{"compound": "LiF(100) facet", "system": "ligand transfer F* + SiCl2(CH3)2 → Cl* + SiFCl(CH3)2, which hands Cl to a top Li atom (originally bonded to 5 F), 1.18 nm² cell", "method": "r2SCAN+rVV10", "remark": "the product has a lower form", "d(Cl–Li) of the new bond in the product [Å]": 2.32}